crystal & symmetry & functional & remark & result \\
\hline
C2HK5N4 & P4/ncc & r²SCAN + SOC & - & r2SCAN-calculated gap including spin-orbit effects 4.53 eV \\
rubidium cobalt scandium sulfide (RbCoScS$_{3}$) & P2$_{1}$/m, No. 11 & DFT-r2SCAN & - & number of 4p electrons per rubidium atom in filled states 6.0; barycentre of the filled part of the Rb 4p band referenced to the valence band edge E$_{v}$ -10.94 eV; number of 3d electrons per cobalt atom in filled states 7.5; barycentre of the filled part of the Co 3d band referenced to the valence band edge E$_{v}$ -2.57 eV; number of 3d electrons per scandium atom in filled states 1.6; number of 3p electrons per sulfur atom in filled states 4.9 \\
Nb5Rh6Au & Immm & DFT-r2SCAN & - & heat of formation -0.42 eV/atom \\
TiNb$_{6}$Mo$_{2}$ intermetallic & C2/m, No. 12 & DFT-r2SCAN & - & mean atoms-in-molecules (AIM) basin volume for Ti 11.5 Å³; mean atoms-in-molecules (AIM) basin volume for Nb 17.4 Å³; mean atoms-in-molecules (AIM) basin volume for Mo 20.0 Å³ \\
Sm6IrO12 & R-3 & r²SCAN shifted to the HSE06 gap & 4f levels left out & calculated offset of the absorption onset above the band gap 0.09 eV; E$_{onset}$ (direct absorption, α = 10/μm) 2.35 eV; direct absorption coefficient at 589 nm 0.00 per μm; ideal solar conversion efficiency of a 0.5 micron thick PV cell without phonon-assisted absorption 17.7 % \\
Cu$_{2}$AgAu intermetallic & Fm$\bar{3}$m, No. 225 & DFT-r2SCAN & - & copper 3d density of states at the Fermi energy per eV per copper atom 0.094; silver 4d density of states at the Fermi energy per eV per silver atom 0.049; gold 5d density of states at the Fermi energy per eV per gold atom 0.073 \\
potassium iron chloride (KFeCl$_{3}$) & C2/m, No. 12 & DFT-HSE06 & - & calculated E$_{g}$^dir 3.84 eV \\
CrFLaO₄ & C2/m, no. 12 & DFT-r2SCAN & - & conduction-band density-of-states effective mass 2.2 mₑ; electron effective density of states (Nc) at 300 K 8.4e+19 cm^-3; CB1–CB2 separation 0.13 eV; m$_{h}$ 7.0 mₑ; hole DOS effective mass 7.8 mₑ; valence band effective density of states N$_{v}$ at 300 K 5.5e+20 cm^-3 \\
Y$_{4}$PdTeSe$_{2}$ & P2/m, No. 10 & r²SCAN+rVV10 & - & volume-specific absorption cross-section σ$_{abs}$/V of a small sphere in H₂O (400–700 nm) 21 μm²/μm³; volume-specific absorption cross-section σ$_{abs}$/V of a small sphere in H₂O (700–1350 nm) 13 μm²/μm³ \\
calcium aluminum germanide (CaAl$_{2}$Ge$_{2}$) & P6$_{3}$/mmc, No. 194 & DFT-r2SCAN & - & modulus of rigidity (G) 35.8 GPa; Young's modulus E 90.4 GPa; transverse contraction ratio 0.26; volumetric mass density 3.67 g/cm3; K 62.5 GPa; A$_{U}$ 0.60 \\
CsSb$_{2}$Se$_{4}$ & P$\bar{1}$, No. 2 & r²SCAN+rVV10 & - & ⟨q$_{Bader}$⟩(Cs) 0.80 e; ⟨q$_{Bader}$⟩(Sb) 0.96 e; ⟨q$_{Bader}$⟩(Se) -0.68 e \\
Ni$_{3}$VO$_{4}$(AsO$_{4}$) & C2/m, No. 12 & DFT-HSE06 & - & calculated bandgap 3.94 eV \\
Y4AlTeSe2 & P2/m & r²SCAN+rVV10 & - & real part of the dielectric constant at a wavelength of 633 nm 0.18; imaginary permittivity ε″ at 633 nm 9.3 \\
V4GaAsN2 & P-6m2 & DFT-r2SCAN & - & volume-specific absorption cross-section σ$_{abs}$/V of a small sphere in H₂O (400–700 nm) 14 μm²/μm³; volume-specific absorption cross-section σ$_{abs}$/V of a small sphere in H₂O (700–1350 nm) 4.6 μm²/μm³ \\
Y$_{2}$MoCoSi$_{2}$C & Cm, No. 8 & DFT-r2SCAN & - & ε″ (interband, 3 eV) 13; ε″ (interband, 5 eV) 8.1 \\
YbPd intermetallic & Pm$\bar{3}$m, No. 221 & DFT-r2SCAN & - & DOS at the Fermi level 2.22 per eV per atom \\
strontium tantalum sulfide (SrTaS$_{3}$) & Pnma, No. 62 & DFT-r2SCAN & - & bare plasma frequency ω$_{pl}$ 1.78 eV; Fermi velocity v$_{F}$ (rms) 3.88 ×10⁵ m/s; ρ$_{0λ}$ product 65.9 ×10⁻¹⁶ Ω m²; minimum plasma frequency 0.23 eV; maximum Drude plasma frequency 3.04 eV; resistivity × MFP along the best axis 23.1 ×10⁻¹⁶ Ω m² \\
Rh$_{2}$SnBi intermetallic & P2$_{1}$/c, No. 14 & DFT-r2SCAN & - & ρλ along the worst axis 65.3 ×10⁻¹⁶ Ω m² \\
sodium protactinium uranium nitride (Na$_{3}$Pa$_{3}$UN$_{8}$) & R$\bar{3}$m, No. 166 & DFT-r2SCAN & - & mean atoms-in-molecules (AIM) basin volume for Na 9.4 Å³; mean atoms-in-molecules (AIM) basin volume for Pa 17.9 Å³; mean atoms-in-molecules (AIM) basin volume for U 15.9 Å³; mean atoms-in-molecules (AIM) basin volume for N 18.3 Å³ \\
FeIr$_{3}$Al$_{4}$ intermetallic & I4/mmm, No. 139 & DFT-r2SCAN & - & iron 3d density of states at the Fermi energy per eV per iron atom 0.41; iridium 5d density of states at the Fermi energy per eV per iridium atom 0.14; aluminum 3p density of states at the Fermi energy per eV per aluminum atom 0.077 \\
cobalt manganese selenide (CoMn$_{2}$Se$_{4}$) & C2/m, No. 12 & DFT-r2SCAN & - & size of the Mn NMR quadrupolar coupling C$_{Q}$ 5.55 MHz; highest ν$_{NQR}$(Mn) 1.66 MHz \\
Sr2YbIrO6 & P21/c & DFT-r2SCAN & - & heat of formation -2.52 eV/atom \\
potassium calcium nickel fluoride (K$_{3}$CaNi$_{2}$F$_{9}$) & P$\bar{3}$m1, No. 164 & r²SCAN+U & - & nearest-neighbour Ni–F distance 1.98 Å; nearest-neighbour Ca–F distance 2.20 Å; nearest-neighbour K–F distance 2.84 Å \\
Hf2ZrZnN & Cmcm & DFT-r2SCAN & - & bandgap calculated with spin–orbit coupling (SOC) 0.00 eV \\
Sc$_{5}$HfAl$_{3}$ intermetallic & P6$_{3}$/mcm, No. 193 & DFT-r2SCAN & - & volume 20.9 Å^3/atom \\
TiMnRhGa intermetallic & I$\bar{4}$m2, No. 119 & DFT-r2SCAN & - & formation energy relative to the convex hull 28 meV per atom; atomisation energy per atom 4.64 eV/atom; volumetric mass density 8.00 g/cm3 \\
AuNSc₂ & Cmcm, no. 63 & DFT-r2SCAN & - & scandium 3d density of states at the Fermi energy per eV per scandium atom 0.92; gold 5d density of states at the Fermi energy per eV per gold atom 0.088; nitrogen 2p density of states at the Fermi energy per eV per nitrogen atom 0.058 \\
Pt7Ag3 & Amm2 & DFT-r2SCAN & - & real part of the dielectric constant at a wavelength of 633 nm -17; imaginary permittivity ε″ at 633 nm 23 \\
K$_{2}$CdGeSe$_{4}$ & I$\bar{4}$, No. 82 & r²SCAN+rVV10 & - & conduction-band density-of-states effective mass 0.31 mₑ; electron effective density of states (Nc) at 300 K 4.3e+18 cm^-3; CB1–CB2 separation 1.92 eV; m$_{h}$ 0.85 mₑ; hole DOS effective mass 0.87 mₑ; valence band effective density of states N$_{v}$ at 300 K 2e+19 cm^-3 \\
La6RhIr2Pt & R3 & DFT-r2SCAN & - & heat of formation -0.79 eV/atom \\
K2BeGeSe4 & I-4 & r²SCAN+rVV10 shifted to the HSE06 gap & - & long-wavelength refractive index 2.34; ion-clamped dielectric constant 5.47; refractive index n (λ = 589 nm) 2.51; optical birefringence (λ → ∞) 0.161; 589 nm birefringence 0.174; Abbe number V$_{d}$ 9.3 \\
scandium palladium selenide (Sc$_{3}$PdSe) & Cmcm, No. 63 & DFT-r2SCAN & - & ρλ along the worst axis 43.2 ×10⁻¹⁶ Ω m² \\